First-principles data

Q: What does PBE give for K4BeP2 (R-3m, rhombohedral)?
A: The magnetic moment per atom is 0.00 Bohr magnetons per atom.

Q: What does r2SCAN+rVV10 give for Hf2Ta3C3Br (P-3m1, trigonal)?
A: The magnetic moment per atom is 0.00 Bohr magnetons per atom.